Computed values

* Sr4Ca4Sn3Ge (space group Pm): DFT-HSE06 (remark: doubtful: it includes the strain energy of another functional's geometry) formation energy referenced to the Pnma phases of SrCaSn and SrCaGe 5.804 meV/atom
* rock-salt PbSe: DFT-PBE a-axis length 6.213 Å; vs experiment: a = 6.12 Å (rock-salt, 300 K)
* orthorhombic YCo4Ni intermetallic (space group Cmmm): DFT-PBE (remark: doubtful: it includes the strain energy of another functional's geometry) formation energy referenced to the P6/mmm phases of YNi5 and YCo5 5.277 meV/atom
* rhombohedral ScNbC2 (scandium niobium carbide) (space group R-3m), (11-20) surface, 4.8 Å film: PET-OMAD-S (machine-learned potential) E_surf 3.35 J m-2
* cubic MgO (magnesium oxide) (space group Fm-3m): DFT-PBEsol a-axis length 4.210 Å, ρ 3.589 g/cc, average nearest-neighbor distance 2.105 Å, average distance between Mg and its 6 nearest neighbours 2.105 Å; vs experiment: a = 4.211 Å (periclase, powder, from sulfate calcined at 1200-1500 C, 30 nm crystallites), density 3.58 g/cm³ (Irtran 5)
* trigonal Ti2NbCN2 (space group P-3m1), (10-10) surface, 7.9 Å film: DFT-PBE E_surf 2.50 J m-2
* In3AlO6 (space group R3): HSE06@PBE computed widest gap in the density of states around EF 3.052 eV, computed E_LUMO − E_HOMO 3.052 eV
* trigonal Sn3SeTe2 (space group P-3m1), (10-10) surface, 11.4 Å film: DFT-PBEsol E_surf 0.41 J m-2
* α-Fe, (111) surface, 4.0 Å film: DFT-PBEsol average DOS within approximately ±0.2 eV of the Fermi level 1.194 states/eV per atom, spin polarization around the Fermi energy -6.82 %, maximum local spin moment 2.821 Bohr magnetons
* monoclinic GaAl5N6 (gallium aluminum nitride) (space group Cm), neutral interstitial O, 36-atom cell, from the pure elements: DFT (LDA) (remark: doubtful: it includes the strain energy of another functional's geometry) E_f 0.52 eV
* Ba2Fe4S3Se3 (space group Amm2): DFT-PBE (remark: doubtful) average DOS within approximately ±0.4 eV of the Fermi level 0.653 states/eV per atom
* NaYS2 (space group R-3m): PET-OMat-S (machine-learned potential) formation energy -1.87 eV/atom
* tetragonal Cd2Al5 intermetallic (space group I4/mmm), (100) surface, 4.4 Å film: PET-OMat-S (machine-learned potential) E_surf 0.72 J m-2
* orthorhombic BN (space group Fmm2), sheet, 1 layer: TPSS VBM depth below vacuum 5.79 eV
* hexagonal ordered W0.25Mo0.75N (space group P-6m2), Cl incorporated on the N sublattice (next to 6 Mo), 1 in 16: LAK (remark: doubtful: it includes the strain energy of another functional's geometry) substitutional energy 4.66 eV
* wurtzite ZnS (space group P63mc): r2SCAN+rVV10 formation energy -1.03 eV/atom; vs experiment: ZnS (phase not stated): formation enthalpy -202.9 kJ/mol (298 K)